Q: What does DFT (PBEsol) give for random substitution of aluminum by sulfur in NiAl (Pm-3m) (Al-site fraction 24%, overall site fraction 11.8/100) (remark: the lattice partly rebuilt itself on relaxing; not fully relaxed)?
A: The d_min(S–S) is 2.71 Å, the shortest S–Al distance is 2.29 Å, the shortest S–Ni distance is 2.11 Å, the d_min(Al–Al) is 2.59 Å, the shortest Al–Ni distance is 2.29 Å and the d_min(Ni–Ni) is 2.44 Å.